compound; space group; system; method; remark; principal ⁶⁹Ga hyperfine value (smallest in size) [MHz]; principal ⁶⁹Ga hyperfine value (middle in size) [MHz]; principal ⁶⁹Ga hyperfine value (largest in size) [MHz]
wurtzite GaN; P6_3mc; vacancy–Mn defect pair (Va_{N}–Mn_{Ga}), charge -1, spin 2, about C1 symmetry, nucleus: Ga with 4 N at 1.92 to 1.96 Å, 5.36 Å from the atom with the most spin; hybrid DFT (HSE06); "may be spin-contaminated; the isotropic part lacks core polarization"; -14.8; -14.9; -16.3
β-Ga2O3; -; Ti–Ca defect pair (Ti_{Ga}–Ca_{Ga}), charge +1, spin 1/2, on the Ga site with 6 O at a mean 2.00 Å and the Ga site with 6 O at a mean 2.00 Å, about C1 symmetry, nucleus: Ga with 4 O at 1.80 to 1.91 Å, 1.91 Å from the atom with the most spin; hybrid DFT (HSE06); the isotropic part lacks core polarization; -69.4; -74.1; -76.3